Computed values

Formula & Space group & System & Theory & Result \\
\hline
Sc$_{4}$HfN$_{5}$ & I4/mmm, No. 139 & (110) facet & r²SCAN & E$_{vac}$ − E$_{F}$ 2.29 eV \\
Hf$_{2}$Sb$_{3}$Te & P2$_{1}$/m, No. 11 & - & r2SCAN+rVV10 & magnetization M 0.00 μ_B/atom \\
PtSbTe & P2$_{1}$3, No. 198 & - & Meep, on r2SCAN+rVV10 & WGP extinction ratio at 248 nm 26.4 dB; wire-grid polarizer transmittance at 248 nm 47 % \\
Bi$_{2}$CoFeO$_{6}$ & R3, No. 146 & - & r²SCAN & magnetization M 0.00 μ_B/atom \\
KAlO$_{2}$ & Fd$\bar{3}$m, No. 227 & - & HSE06 & calculated bandgap 4.56 eV \\
ZrSnTe & P4/nmm & - & the bands' velocities (r2SCAN, with PBEsol's spin-orbit correction) & r2SCAN plasma frequency 1.91 eV \\
CoAsS & P2$_{1}$3, No. 198 & - & AMSET (on r2SCAN's bands) & μ$_{e}$ in the photodiode 39.6 cm²/(V s); hole drift mobility in the photodiode 357.0 cm²/(V s) \\
Cs2Th2S5 & Cmce & - & HSE06 & calculated bandgap 1.96 eV \\
Sr$_{6}$YAl(BO$_{3}$)$_{6}$ & R$\bar{3}$, No. 148 & - & r²SCAN & bulk modulus 93 GPa \\
zircon-type GdAsO$_{4}$ & - & - & HSE06 & calculated E$_{g}$^dir 6.12 eV; crystallographic density D$_{x}$ 6.03 g/cm^3; formation energy ΔE$_{cp}$ relative to the most competing phases -201 meV atom⁻¹ \\
Nb$_{6}$PdGa & Pm$\bar{3}$, No. 200 & - & r²SCAN & resistivity–MFP product 11.9 10⁻¹⁶ Ω m²; product of bulk resistivity and mean free path along the most favourable axis 11.9 10⁻¹⁶ Ω m²; worst-axis ρλ product 11.9 10⁻¹⁶ Ω m²; degree of current spin polarization (negative when minority-spin dominated) -11 % \\
K$_{2}$TlGdI$_{6}$ & C2, No. 5 & - & r2SCAN+rVV10 & lowest optical phonon frequency ω$_{opt}$(Γ) 12 cm⁻¹ \\